{"compound": "gas-phase dissociative electron attachment e⁻ + ZrCl3(NHMe) → ZrCl3⁻ + NHMe", "method": "B2GP-PLYP-D3(BJ)//ωB97X-D3(BJ)", "remark": "not checked against measurements; a ground state's spin is unsure; spin-contaminated", "reaction threshold energy from thermochemistry at 0 K [eV]": 2.83}
{"compound": "zinc blende gallium arsenide", "space_group": "F-43m, #216", "system": "Cr substituting for Ga, charge -1, 4 unpaired electrons, no free-carrier scattering, 1e20 defects/cm³", "method": "r2SCAN + T-matrix and Boltzmann transport", "remark": "this method missed its lab check on dopants that give free carriers; leaves out scattering by the defect's spin or reorientation; rough, as its electronic state depends on the k-points; sensitive to a small gap between the defect's levels", "avg. phonon-defect scattering rate (ΔM only, f = 0.5 THz) [ns⁻¹]": 0.00071, "avg. phonon-defect scattering rate (ΔM only, f = 1 THz) [ns⁻¹]": 0.013, "avg. phonon-defect scattering rate (ΔM only, f = 1.5 THz) [ns⁻¹]": 0.10, "avg. phonon-defect scattering rate (ΔM only, f = 2 THz) [ns⁻¹]": 0.73, "avg. phonon-defect scattering rate (ΔM only, f = 3 THz) [ns⁻¹]": 3.5, "avg. phonon-defect scattering rate (ΔM only, f = 4 THz) [ns⁻¹]": 0.55}
{"compound": "amorphous HfO2 with 6.7 OH per nm²", "system": "reaction O-H* + PH3 → O-PH2* + H2, 1.19 nm² cell", "method": "HSE06-D3(BJ)//r2SCAN+rVV10", "remark": "not checked against measurements; one patch of a glass that a learned potential made", "reaction energy to the adsorbed products, relative to the separated reactants [eV]": -0.11, "ΔE, separated reactants → separated products [eV]": 0.00, "reaction energy for desorption of the gaseous product [eV]": 0.11}
{"compound": "cubic cobalt disilicide", "space_group": "Fm-3m, #225", "system": "Co-site vacancy", "method": "RPBE + dilute-defect thermodynamics with r2SCAN vibrations", "remark": "the same calculation in r2SCAN missed its lab check on diffusion in compounds; the vibrations may not be converged with the k-points", "log10 of the equilibrium defect concentration per lattice site at 400 °C in the stoichiometric crystal": -6.5, "log10 c_eq (per lattice site) at 400 °C, Co-rich by 0.2 at.%": -10.3, "log10 c_eq (per lattice site) at 400 °C, Si-rich by 0.2 at.%": -3.8}
{"compound": "antiparallel bilayer SnSe2 with AbC AcB stacking", "system": "under a vertical pressure of 1 GPa, sites lettered from the bottom, anions in capitals", "method": "optB86b-vdW", "remark": "not checked against measurements", "VBM relative to the vacuum level above [eV]": -6.019, "energy of the conduction band bottom with the top-side vacuum level set to zero [eV]": -5.464}
{"compound": "Hf0.25Zr0.75O2 in the antipolar Pbca structure with a cation-site Ce doping level of 3.12%", "system": "stress-free, one quasi-random Zr24Hf7CeO64 cell", "method": "r2SCAN+rVV10", "remark": "not checked against measurements", "energy relative to the polar o-phase (Pca2_1) [meV per formula unit]": -14.0}
{"compound": "[Pd(H2O)4]^2+ + NH3 <=> [Pd(NH3)(H2O)3]^2+ + H2O (aqueous)", "method": "ωB97M-V/SMD//B3LYP-D4 with 12 explicit outer waters plus a DLPNO-CCSD(T) correction found without them", "remark": "the same calculation in ωB97M-V/SMD missed its lab check; the method's mean absolute error on like measurements is 2.3 log units; a structure keeps a stray imaginary mode", "log K for binding at 25 °C": 11.1}
{"compound": "aqueous [Si(C2H4NO2)2(OH)2]", "system": "octahedral, singlet, ligand bound by 2 amine N and 2 carboxyl O; ligand, in any protonation state: glycinate", "method": "ωB97M-V/SMD//B3LYP-D4 with 12 explicit outer waters", "intrinsic atomic orbital charge summed over the explicit outer waters [e]": -0.14}
{"compound": "HfN", "space_group": "Fm-3m", "system": "cleavage on the (100) plane, cut between atomic planes 2.26 Å apart, with Hf and N outermost on both sides", "method": "RPBE on rescaled r2SCAN geometries", "remark": "not checked against measurements", "relaxed work of separation W_sep in the 1×1 surface cell (both surfaces combined) [J/m2]": 2.56, "sum of the unrelaxed surface energies of the two cleavage faces (γ_1 + γ_2) [J/m2]": 3.04, "σ_max of the rigid traction–separation curve (estimated at the r²SCAN peak position) [GPa]": 27.9}
{"compound": "tetragonal strontium titanate", "space_group": "I4/mcm, #140", "system": "Al substituting for Ti, charge 0, spin 1/2, about C1 symmetry, nucleus: Ti with 6 O at 1.82 to 2.16 Å, 2.16 Å from the atom with the most spin", "method": "PBEsol on HSE06 geometries", "remark": "this charge is never the stable one; some of the distortion may be the host's own", "A_iso(⁴⁷Ti) [MHz]": 1.64, "A_dip(⁴⁷Ti) (A∥ = A_iso + 2A_dip) [MHz]": -0.08, "net unpaired spin inside the atomic Voronoi polyhedron [electrons]": -0.015}
{"compound": "Ge(110) surface with each topmost Ge atom bonded to one H atom", "system": "etch step (*Ge)(*GeH)2GeH + H2(g) → (*Ge)(*GeH)GeH2 + *GeH2 (H2 breaking the Ge-Ge chain bond), 1.36 nm² cell", "method": "HSE06-D3(BJ)//r2SCAN+rVV10 with a CCSD(T) cluster correction", "remark": "r2SCAN+rVV10 missed its lab check on barriers", "ΔE‡ relative to the adsorbed reactants [eV]": 3.16, "ΔE_TS vs. isolated reactants [eV]": 3.12, "E_a,rev [eV]": 2.21}
{"compound": "low-density a-InGaZnO4 model with ρ = 4.75 g·cm⁻³", "system": "O atom (neighbours Zn at 1.94 Å (which has 4 O), In at 2.04 Å (5 O), In at 2.20 Å (3 O); 3.68 Å from the defect) at an O vacancy holding one H (charge -1; as H on metal; the missing O was bonded to 2 In and 1 Ga; nearest metals Ga at 1.7 Å, In at 1.9 Å, Ga at 3.3 Å, Zn at 3.6 Å and In at 3.7 Å)", "method": "HSE06 on r2SCAN geometries", "remark": "such values missed their lab check; a learned potential made the glass; it may ionize in a larger cell; metals trap two of the electrons, and in HSE06 such forms are almost never as stable as charge +1; the sign means little, as η is near 1", "C_Q(¹⁷O) [MHz]": -5.94, "quadrupolar asymmetry": 0.95}